compound & system & theory & remark & difference in gas-referenced transition-state energy between the covered and clean surfaces (covered − clean) [eV] \\
\hline
the reaction Ru(cymene)(chd)* → Ru(chd)* + cymene* on Ru(10-15) precovered with 5.9 NH per nm² & 1.69 nm² cell, chd: 1,3-cyclohexadiene, cymene: p-cymene & r2SCAN+rVV10//rev-vdW-DF2 & the same calculation in rev-vdW-DF2 missed its lab check on clean surfaces' barriers; the barrier may be far too high, as the path may not begin at the reactant's lowest pose; the layer rearranges into a higher form than its reference, and a lower one may exist; the search may have missed a lower arrangement of the layer; the clean surface was searched harder than the layer & 4.05 \\
decomposition of *HCOOH to *HCO and *OH on (CH$_{3}$)$_{3}$CN-modified Mo(321) ((CH$_{3}$)$_{3}$CN coverage 3.0 nm⁻²) & cell cross-section 1.67 nm^2 & RPBE//rev-vdW-DF2 & the layer has a lower arrangement that the search missed; counts from the reactant's rearranged layer; the top may be too high, as its layer is in a higher form than the reactant's; the search may have missed a lower arrangement of the layer; the clean surface's cell may differ in width & 0.93 \\
the reaction HCl* → Cl* + H* on Ir(111) precovered with 7.8 Cl per nm² & 1.03 nm² cell & rev-vdW-DF2 & this method missed its lab check on clean surfaces' barriers; the search may have missed a lower arrangement of the layer; it binds differently on the clean surface & 0.68 \\
SiHCl$_{3}$* → SiCl$_{3}$* + H* on I-precovered, Si-terminated NbSi$_{2}$(10$\bar{1}$2) (5.2 I/nm²) & cell cross-section 1.53 nm^2 & r2SCAN+rVV10//rev-vdW-DF2 & the same calculation in rev-vdW-DF2 missed its lab check on clean surfaces' barriers; the clean surface's value is doubtful; it binds differently on the clean surface & 0.72 \\
the reaction Rh(acac)(cod)* → Rh(CH3C(O)CHC(CH2)O)(cod)* + H* on Rh(211) precovered with 7.9 NH per nm² & 1.78 nm² cell, acac: acetylacetonate, cod: 1,5-cyclooctadiene & rev-vdW-DF2 & this method missed its lab check on clean surfaces' barriers; the clean surface was searched harder than the layer; it binds differently on the clean surface & 2.94 \\